Calculated properties

According to PBEsol, ω-Ti has a density of electronic states g(E) within roughly 0.2 eV on either side of the Fermi level of 0.949 states/eV per atom and a ⟨vF⟩ of 2.322 10⁵ m/s.
At the PBE+D3(BJ) level, an atomically thin sheet of monoclinic NbWS₄ (space group Pm) (2 layers) shows a density of electronic states g(E) within roughly 0.2 eV on either side of the Fermi level of 0.368 states/eV per atom.
According to LDA, a (100)-oriented surface of tetragonal Hf₄CN₂ (space group I4/mmm) (8.9 Å film) has a density of electronic states g(E) within roughly 0.2 eV on either side of the Fermi level of 0.407 states/eV per atom.
At the PBE level, a (110)-oriented surface of tetragonal Hf₂CN (space group P4/mmm) (6.8 Å film) shows a density of electronic states g(E) within roughly 0.2 eV on either side of the Fermi level of 0.254 states/eV per atom.
At the PBE level, a (010)-oriented surface of orthorhombic Ta₃CN₂ (space group Ama2) (4.5 Å film) shows a density of electronic states g(E) within roughly 0.2 eV on either side of the Fermi level of 0.905 states/eV per atom.
According to PBE, a (112̄0)-oriented surface of rhombohedral ordered Zr₀.₅Ti₀.₅C (space group R3̄m) (6.4 Å film) (remark: doubtful) has a density of electronic states g(E) within roughly 0.2 eV on either side of the Fermi level of 0.186 states/eV per atom.
According to PBEsol, a (100)-oriented surface of orthorhombic TaWO₄ (space group Cmmm) (10.5 Å film) (remark: doubtful) has a density of electronic states g(E) within roughly 0.2 eV on either side of the Fermi level of 0.459 states/eV per atom.
At the MS2 level, a (112̄0)-oriented surface of rhombohedral W₆Mo (space group R3̄) (11.9 Å film) shows a density of electronic states g(E) within roughly 0.2 eV on either side of the Fermi level of 0.674 states/eV per atom.
According to WC, a (001)-oriented surface of tetragonal rutile VO₂ (4.1 Å film) has a density of electronic states g(E) within roughly 0.2 eV on either side of the Fermi level of 0.646 states/eV per atom.
At the PBEsol level, a (110)-oriented surface of cubic W (space group Im3̄m) (6.7 Å film) shows a density of electronic states g(E) within roughly 0.2 eV on either side of the Fermi level of 0.855 states/eV per atom.
According to r²SCAN, the (001) surface of Ni2Cu3 (space group C2/m) (11.8 Å film) has a density of electronic states g(E) within roughly 0.2 eV on either side of the Fermi level of 0.935 states/eV per atom.
At the r²SCAN level, a (001)-oriented surface of orthorhombic NiB (space group Cmcm) (8.9 Å film) shows a density of electronic states g(E) within roughly 0.2 eV on either side of the Fermi level of 0.262 states/eV per atom.
According to optB88-vdW, GeIn2Te4 (space group R-3m) has a density of electronic states g(E) within roughly 0.2 eV on either side of the Fermi level of 0.230 states/eV per atom.
At the revPBE level, alpha-Bi (remark: doubtful) shows a density of electronic states g(E) within roughly 0.2 eV on either side of the Fermi level of 0.040 states/eV per atom.
At the LDA level, tetragonal RuPd₂NiGe₂ (space group P4̄m2) shows a density of electronic states g(E) within roughly 0.2 eV on either side of the Fermi level of 0.794 states/eV per atom.
According to PBEsol, Nb3CN2 (space group Amm2) has a density of electronic states g(E) within roughly 0.2 eV on either side of the Fermi level of 0.260 states/eV per atom.
According to MS2, the (001) surface of Nb (space group Im-3m) (9.8 Å film) has a density of electronic states g(E) within roughly 0.2 eV on either side of the Fermi level of 0.969 states/eV per atom.
At the PBE level, ZrAlN2 (space group P-3m1) shows a density of electronic states g(E) within roughly 0.2 eV on either side of the Fermi level of 0.248 states/eV per atom and a ⟨vF⟩ of 6.903 10⁵ m/s.
At the WC level, the (0001) surface of Lu (space group P63/mmc) (21.9 Å film) shows a density of electronic states g(E) within roughly 0.2 eV on either side of the Fermi level of 2.031 states/eV per atom.
At the vdW-DF-cx level, the (100) surface of rutile-type PdF2 (space group P42/mnm) (9.6 Å film) shows a density of electronic states g(E) within roughly 0.2 eV on either side of the Fermi level of 0.769 states/eV per atom.
At the optB88-vdW level, a (112̄0)-oriented surface of α-Hf (9.6 Å film) (remark: doubtful) shows a density of electronic states g(E) within roughly 0.2 eV on either side of the Fermi level of 0.789 states/eV per atom.
According to LDA, a (100)-oriented surface of orthorhombic TiSi (space group Cmmm) (7.3 Å film) has a density of electronic states g(E) within roughly 0.2 eV on either side of the Fermi level of 0.742 states/eV per atom.
According to PW91, the (010) surface of WMo (space group Cmmm) (11.2 Å film) (remark: doubtful) has a density of electronic states g(E) within roughly 0.2 eV on either side of the Fermi level of 0.758 states/eV per atom.
According to PW91, Au (space group Im-3m) has a density of electronic states g(E) within roughly 0.2 eV on either side of the Fermi level of 0.294 states/eV per atom and a ⟨vF⟩ of 13.69 10⁵ m/s.
At the r²SCAN level, a (10-10) film of TaNb2N3 (about 7 Å thick ({11-20} on the underlying hexagonal axes), with P for the outermost N) shows a density of electronic states g(E) within roughly 0.2 eV on either side of the Fermi level of 0.592 states/eV per atom.
At the optB88-vdW level, the (11-20) surface of PbSiGe2 (space group P3m1) (6.2 Å film) shows a density of electronic states g(E) within roughly 0.2 eV on either side of the Fermi level of 0.283 states/eV per atom.
According to LDA, orthorhombic WNb (space group Cmmm) has a density of electronic states g(E) within roughly 0.2 eV on either side of the Fermi level of 0.626 states/eV per atom and a ⟨vF⟩ of 7.523 10⁵ m/s.
According to PBE, a (001)-oriented surface of tetragonal WSi₂ (11.8 Å film) has a density of electronic states g(E) within roughly 0.2 eV on either side of the Fermi level of 0.513 states/eV per atom.
According to PBE+D3(BJ), a sheet of HfSeTe (space group P3m1) (1 layer) has a density of electronic states g(E) within roughly 0.2 eV on either side of the Fermi level of 0.223 states/eV per atom.
According to RPBE+D3, a (101̄0)-oriented film of AuCuSn₂ (about 7 Å thick, with Sb for the outermost Sn) has a density of electronic states g(E) within roughly 0.2 eV on either side of the Fermi level of 0.411 states/eV per atom.
At the PBEsol level, cubic CuAl₃ (space group Pm3̄m) shows a density of electronic states g(E) within roughly 0.2 eV on either side of the Fermi level of 0.351 states/eV per atom and a ⟨vF⟩ of 12.80 10⁵ m/s.
At the PBE+D3(BJ) level, a sheet of Cu3Bi2 (space group P-3m1) (1 layer) (remark: doubtful) shows a density of electronic states g(E) within roughly 0.2 eV on either side of the Fermi level of 0.345 states/eV per atom.